1. amorphous SiO2 surface with an OH density of 4.1 nm⁻², RuO4 adsorbed on a full inhibitor layer of benzotriazole (bound by benzotriazole + OH* → C6H4N3* + H2O; 2.1 per nm²), less one molecule per cell,, 1.45 nm² supercell: transition-state theory on rev-vdW-DF2//r2SCAN+rVV10 (remark: not checked against measurements; one patch of a glass that a learned potential made; the reference layer relaxed to a lower form; the slab has a lower form; with estimated vibrations) molecular desorption activation energy from the local Arrhenius slope at 250 °C 0.28 eV, decadic logarithm of the molecular desorption rate constant in s⁻¹ at 150 °C 12.1, decadic logarithm of the molecular desorption rate constant in s⁻¹ at 250 °C 12.8